| Crystal | Space group | Theory | Bulk modulus [GPa] |
|---|---|---|---|
| tetragonal Cs1 K1 Li1 Te4 V1 | I-4 | PET-MAD-S 1.6+D3(BJ) (machine-learned potential) | 16 |
| Cd5PbSSe5 | R3 | PET-MAD-S 1.6 (machine-learned potential) | 41 |
| rhombohedral ZnCN2 (zinc carbodiimide) | R-3m | GGA-PBEsol | 123 |
| ZrPt4Sn | F-43m | HSE | 211 |